Within r²SCAN+rVV10, an isolated Zr adatom on graphene is found to have a nearest-neighbour distance to C at the preferred adsorption site of 2.47 angstrom, an adatom z coordinate at its ground-state site, with the clean surface's topmost atom at z = 0 of 1.99 angstrom, a QTAIM (Bader) charge at the minimum-energy site of 0.86 e and an unsigned Hirshfeld spin moment of the adatom in its ground-state adsorption site of 2.44 Bohr magnetons.
IrAl (CsCl prototype), Σ5 (310)[001] symmetric tilt GB, Mn on Al site (1 solute atom per 0.85 nm²) was studied in RPBE (remark: not checked against measurements), where its solute-induced change in the work of separation per solute atom in the Rice-Wang model, lowest-energy site on either fracture surface (negative = embrittling) equals 0.22 eV.
Within r²SCAN+rVV10, bilayer 3R-WSe2 with stacking sequence AbA-BcB from bottom to top (notation starts at the bottom, capitals mark anions, charge added by symmetric dual gating, carriers thermalized at 300 K, structure kept fixed, step is the potential change from the lower vacuum to the upper, each extrapolated to the plane centered between the outermost atoms) (remark: this method missed its lab check) is found to have an out-of-plane potential step at hole sheet concentration p_s = 3×10¹³ cm⁻² of -26.5 mV, an out-of-plane potential step at hole sheet concentration p_s = 1×10¹³ cm⁻² of -40.2 mV, an out-of-plane potential step at hole sheet concentration p_s = 0.3×10¹³ cm⁻² of -45.5 mV, an electrostatic potential step without doping of -47.9 mV, a potential step at an electron density of 0.3×10¹³ cm⁻² of -40.9 mV and a potential step at an electron density of 1×10¹³ cm⁻² of -29.8 mV.
molybdenum diphosphide (space group Cmc2_1) (r2SCAN cell and atomic positions, with b > c > a) was studied in PBEsol, where its specific Sharvin conductance, (111) plane equals 0.175 ×10¹⁵ S/m².